Compound	Method	Closest Au contact distance at the base of the step [Å]	AIM atomic charge at the step's foot [e]	Magnitude of the Hirshfeld spin moment at the step's foot [μ_B]
single Ag adatom at a type-A step edge (square microfacet) of Au(111)	r2SCAN+rVV10	2.73	0.28	0.00